Simulation summary

harmonic transition-state theory on rev-vdW-DF2 run on TaCl4(a) → TaCl3(a) + Cl(a) on the Si-terminated (10-12) face of TaSi2 (remark: this method missed its lab check on barriers; the surface itself rearranges) finished: base-10 logarithm of the per-site reverse rate constant in s⁻¹ at 300 °C and unit coverages = 6.2
harmonic transition-state theory on r2SCAN+rVV10//rev-vdW-DF2 run on the reaction MoF6* + B* → MoF5* + BF* on Mo(110) (remark: the same calculation in rev-vdW-DF2 missed its lab check on barriers; further bonds break past the saddle) finished: base-10 logarithm of the per-site reverse rate constant in s⁻¹ at 300 °C and unit coverages = -14.5
harmonic transition-state theory on r2SCAN+rVV10//rev-vdW-DF2 run on bond-breaking step RuO3* → RuO2* + O* on carbon-precovered ruthenium (0001), 3.9 C nm⁻², in-plane cell area 1.02 nm² (remark: the same calculation in rev-vdW-DF2 missed its lab check on clean surfaces' barriers; the layer rearranges into a higher form than its reference, and a lower one may exist; the search may have missed a lower arrangement of the layer) finished: base-10 logarithm of the per-site reverse rate constant in s⁻¹ at 300 °C and unit coverages = 5.8
harmonic transition-state theory on RPBE//rev-vdW-DF2 run on the reaction CH3CHC* → CH2CHC* + H* on Si-terminated tetragonal MoSi2(112) finished: base-10 logarithm of the per-site reverse rate constant in s⁻¹ at 300 °C and unit coverages = 4.2